Computed values

At the WC level, rhombohedral WMoN (R3m) shows a density of states within about 0.2 eV of the Fermi level of 0.545 states/eV per atom and a mean Fermi velocity of 4.063 10⁵ m/s.
According to PBEsol, zinc-blende GaAs ([110], [001] shear strain component = +2.25%) has a mean distance to the nearest neighbour of 2.453 Å, a shortest distance from Ga to its first shell of neighbours of 2.453 Å and a longest distance from Ga to its first shell of neighbours of 2.475 Å.
According to revPBE+D3(BJ), wurtzite BAs (P63mc) has a hole mass (harmonic mean over directions) of 0.300 m_e.
At the PBEsol level, trigonal Y2InN3 (P-3m1) shows a static dielectric constant of 43.4.